First-principles data

low-density a-InGaZnO$_4$ model with ρ = 5.53 g·cm⁻³, Ga atom (bonded to 4 O at 1.78 to 1.92 Å), defect-free, melt-quenched sample 4 by r²SCAN with semicore states (remark: such values missed their lab check; a learned potential made the glass) => C_Q(⁷¹Ga) -28.9 MHz